pristine GaN(10-10), O atom (in C6O5W; bonded to C, and to Ga of the surface; O-C 1.19 Å, O-surface Ga 2.14 Å) of reacted W(CO)6 (split into C6O5W (on Ga and N) and O (on Ga)), surface coverage 1.01 nm⁻² by r²SCAN on r²SCAN+rVV10 geometries (remark: other products may be lower) → Bader charge of O (ground state) -1.22 e, Bader charge of O (with the core hole, counting its charge) -0.75 e, adsorbate's gain of Bader electrons with the core hole (which overstates the charge transfer) 0.34
CO2 adsorbed on O-precovered Ir(211) with 5.5 O atoms per nm², slab area 1.09 × 10⁻¹⁴ cm² per cell by r²SCAN+rVV10//rev-vdW-DF2 (remark: the same calculation in rev-vdW-DF2 missed its lab check on clean surfaces) → adsorption energy (negative if bound) -0.36 eV
monoclinic HfO2 [#14], substitutional tin on the hafnium site neighboring substitutional yttrium on the hafnium site, lowest-energy structure taken separately for each charge by HSEsol (remark: the supercell may bias an open shell's anisotropy; not checked against measurements) → slope of the formation energy with tensile biaxial strain in the (001) plane (charge 0) -91 meV/%, slope of the formation energy with tensile strain under uniaxial stress along [100] (charge 0) -22 meV/%
gaseous HfCl(NH2)3, name: triamidochlorohafnium by binary-encounter-Bethe (BEB) theory on G0W0 levels//ωB97X-D3(BJ) (remark: not checked against measurements) → peak total electron-impact ionization cross section 16.9 Å², electron energy at the peak of the ionization cross section 72 eV
Ag [#225], vacancy-assisted lithium migration, on the Ag sublattice, in a pair with one Ag vacancy by RPBE on r²SCAN geometries (remark: the same calculation in r2SCAN missed its lab check on differences between solutes) → activation energy of diffusion with equilibrium vacancies 1.17 eV, activation energy of diffusion at a fixed vacancy concentration 0.54 eV
amorphous In-Ga-Zn oxide (In:Ga:Zn = 1:1:4), Zn atom (bonded to 4 O; 3.26 Å from the defect) at an O vacancy holding one H (charge +1; as H on metal; the missing O was bonded to 2 In and 2 Zn; nearest metals In at 1.9 Å, Zn at 2.0 Å, Zn at 2.2 Å, In at 3.0 Å and Ga at 3.0 Å) by LAK on r²SCAN geometries (remark: such values missed their lab check; a learned potential made the glass) → quadrupole coupling C_Q of ⁶⁷Zn 39.5 MHz
the aqueous equilibrium [Pb(C6H4O2)(H2O)2] + C6H4O2²⁻ ⇌ [Pb(C6H4O2)2]²⁻ + 2 H2O, ligand, in any protonation state: catecholate by ωB97M-V/SMD//B3LYP-D4 with 12 explicit outer waters (remark: this method missed its lab check; the method's mean absolute error on like measurements is 2.5 log units) → log10 of the binding constant at 25 °C 8.0, standard Gibbs energy of reaction at 25 °C -45.6 kJ/mol
reaction TiI4* → TiI3* + I* on Al-terminated γ-TiAl(110) precovered with 17.5 Al per nm², slab area 1.37 × 10⁻¹⁴ cm² per cell by optB88-vdW//rev-vdW-DF2 (remark: the same calculation in rev-vdW-DF2 missed its lab check on clean surfaces' barriers; DFT didn't follow the whole path) → energy of the transition state relative to the gas-phase reactant -2.00 eV
tetragonal SrTiO3, substitutional aluminum on the titanium site neighboring an interstitial hydrogen atom, charge +1, spin 1/2, about C1 symmetry, nucleus: O with 2 Ti at 1.94 to 1.99 Å and 3 Sr at 2.63 to 2.85 Å, 5.25 Å from the atom with the most spin by DD-PBE0 on HSE06 geometries (remark: some of the distortion may be the host's own) → isotropic ¹⁷O hyperfine coupling a -3.76 MHz, axial ¹⁷O hyperfine coupling b (A∥ = a + 2b) -4.29 MHz, quadrupole coupling eQVzz/h of ¹⁷O -1.20 MHz, net spin on the atom (in its Voronoi cell) 0.025 electrons
Si–O bond scission in Si(OH)2F-OSi(OH)3, a molecular model of SiO2, via acidic hydrolysis with H3O⁺ in water, no added explicit waters, c(etchant) = 1 mol dm⁻³, via an associative pathway by ωB97M-V/C-PCM//B3LYP-D4 (remark: this method missed its lab check; the change with temperature is unreliable; with so few waters the barrier may be far off) → log10 of the Eyring rate per bond in s⁻¹ (80 °C, 1 mol/L of etchant) -0.5, log10 of the Eyring rate per bond in s⁻¹ (160 °C, 1 mol/L of etchant) 2.0
wurtzite GaN with Mg on 8.33% of the cation sites and Ti on 8.33% of the cation sites, (0001) film at +2% biaxial strain, one quasi-random Ga40Mg4Ti4N48 cell, lowest unconstrained path found for polarization reversal in 48 formula units by r²SCAN+rVV10 → volume per cation site (at the transition state) 23.91 Å³, c/a ratio (at the transition state) 1.582, computed band gap (at the transition state) 2.00 eV
Mo3Al [#223], substitutional chromium on the molybdenum site, rich limits from the elemental reference phases or the onset of spontaneous vacancy formation, neglecting secondary compound phases by DFT (r2SCAN) (remark: not checked against measurements) → solution energy (Mo-rich, Cr from bulk Cr) 0.75 eV, solution energy (Al-rich, Cr from bulk Cr) 0.41 eV